Calculations on K2SnTeO6 in P-31c with r2SCAN+rVV10 yield a net moment of 0.00 μB/atom. Calculations on KLaMg7As6 in R3 with r²SCAN yield a net moment of 0.00 μB/atom. Calculations on SrPb2NiO6 in R3 with r2SCAN+U yield a density of 8.04 g/cm³ and an energy above competing phases of 58 meV/atom. With r²SCAN, we obtain for Li2NCl2 in I4/mmm an electronic permittivity by r2SCAN of 2.62. Calculations on Ta3FeB3 in Cmcm with r²SCAN yield a largest atomic moment of 1.88 μB, a magnetisation of 0.00 T, a size of the spin polarisation at Fermi level of 0.0 % and a lead of parallel spins over the best other order of -6 meV per magnetic atom. With r2SCAN+D4, we obtain for POF3 in R-3m an energy of formation of -2.65 eV/atom. With r²SCAN, we obtain for Li2CdSnS4 in I-42m a net moment of 0.00 μB/atom. With r2SCAN+rVV10, we obtain for LuHTe in P-6m2 a volume of 18.1 Å³/atom. With r2SCAN+D4, we obtain for TiSbTe2 in P-3m1 a volume of 29.2 Å³/atom. With HSE, we obtain for SrN2 in I4/mmm a computed band gap of 0.94 eV. With HSE, we obtain for RbNiAuS2 in C2/m a computed least direct gap of 2.81 eV. With r²SCAN, we obtain for Mg3Ru5PdSn3 in Imm2 a net moment of 0.00 μB/atom. Calculations on K2HgTe2 in I4/mmm with HSE yield a computed least direct gap of 2.42 eV. With PBEsol+DMFT at 600 K, paramagnetic, we obtain for perovskite RbCoF3 (double counting: following, kelvin: 600) a gap of the paramagnet by DMFT of 6.0 eV, a paramagnet's largest lasting local moment along one axis by DMFT of 2.9 μB and a largest instantaneous local moment along one axis by DMFT of 2.94 μB. With r2SCAN+U, we obtain for Sr2CrZrO6 in Fm-3m an energy of formation of -3.14 eV/atom. With r2SCAN+U, we obtain for Fe2Mo2O10H3 in P-1 a density of 3.74 g/cm³ and an energy above competing phases of 35 meV/atom.